Formula	Method	Remark	Energy of the configuration with broken surface bonds relative to the lowest-energy intact one [eV]
Ta_5 cluster on α-cristobalite SiO2(101) with 4.9 single silanols per nm²	r2SCAN+rVV10	this method missed its lab check; reactions weren't searched for, so a lower one may exist	-3.92
a 6-atom Pt cluster on TiN(111), with a full layer of O in the places of the next N	r2SCAN+rVV10	an idealized termination; this method missed its lab check; reactions weren't searched for, so a lower one may exist	-1.82